Calculations on Ta2S5 in P2/m (pressure: 3 GPa) with MACE-MPA-0 (machine-learned potential) yield a H − H(Cmmm) of -7.180 meV atom⁻¹.
Calculations on NbW in R-3m (pressure: 12 GPa) with LDA (VWN) (remark: doubtful: it includes the strain energy of another functional's geometry) yield a H − H(Cmmm) of 533.0 meV atom⁻¹.